Simulation summary

Task: estimate the DFT-HSE06 result for a Ga dangling bond (back-bonds to two As and one O) near Al2O3 on In0.5Ga0.5As(001) with a cation-terminated surface (0.5 Å into the In0.5Ga0.5As from interface 2, the lower cation-terminated (001) face of In0.5Ga0.5As against Al2O3, total charge 0, reaction: Ga• + HF → Ga-F + H) (remark: one path at one site in one model; not checked against measurements).
Answer: ΔE of reaction, isolated reactants to isolated products 0.57 eV

Task: estimate the DFT-HSE06 result for an N dangling bond (backed by two Si) near the interface of Si3N4 on GaN(1-100) (3.4 Å into the amorphous Si3N4 from interface 2, total charge 0, reaction: N• + H2 → N-H + H) (remark: one path at one site in one model; not checked against measurements).
Answer: ΔE of reaction, isolated reactants to isolated products -0.33 eV

Task: estimate the HISS result for a near-interface Si dangling-bond defect (two Ge neighbors, one Si neighbor) in HfO2/SiO2/strained Si0.75Ge0.25(001) (lattice-matched in plane to Si) (0.6 Å into the Si0.75Ge0.25 from interface 4, the lower (001) face of Si0.75Ge0.25 against SiO2, total charge 0, reaction: Si• + HCl → Si-Cl + H) (remark: one path at one site in one model; not checked against measurements).
Answer: ΔE of reaction, isolated reactants to isolated products 1.40 eV

Task: estimate the DFT-r2SCAN result for a C dangling bond back-bonded to three Si atoms near the Al2O3/4H-SiC(0001) interface (0.9 Å into the 4H-SiC from interface 2, the C face, (000-1), of 4H-SiC against Al2O3, total charge 0, reaction: C• + H2 → C-H + H) (remark: one path at one site in one model; the same calculation in HSE06 missed its lab check).
Answer: ΔE of reaction, isolated reactants to isolated products 0.45 eV

Q: What does DFT-HSE06 give for Si_2O≡Si dangling bond near the Si(001)/HfO2 interface (0.4 Å into the Si from interface 1, the upper (001) face of Si against HfO2, total charge 0, reaction: Si• + HF → Si-F + H) (remark: one path at one site in one model; an end point may not be fully relaxed; not checked against measurements)?
A: The ΔE of reaction, isolated reactants to isolated products is -0.15 eV.

Task: estimate the HISS result for a near-interface N dangling bond back-bonded to two Si for Si2N2O on Si(001) (3.2 Å into the amorphous Si2N2O from interface 2, total charge 0, reaction: N• + H2 → N-H + H) (remark: one path at one site in one model; not checked against measurements).
Answer: ΔE of reaction, isolated reactants to isolated products -0.69 eV

Task: estimate the r2SCAN+rVV10 result for a Ge•(Si₂Ge) dangling bond near the relaxed Si0.25Ge0.75(001)/SiO2 boundary (1.4 Å into the Si0.25Ge0.75 from interface 1, total charge 0, reaction: Ge• + H2 → Ge-H + H) (remark: one path at one site in one model; the same calculation in HSE06 missed its lab check).
Answer: ΔE of reaction, isolated reactants to isolated products 1.53 eV

Q: What does DFT-r2SCAN give for a Ge dangling bond with three Ge back-bonds in the near-interface region of Ge(001) covered by Al2O3 (0.6 Å into the Ge from interface 2, the lower (001) face of Ge against Al2O3, total charge 0, reaction: Ge• + HCl → Ge-Cl + H) (remark: one path at one site in one model; not checked against measurements)?
A: The ΔE of reaction, isolated reactants to isolated products is 1.86 eV.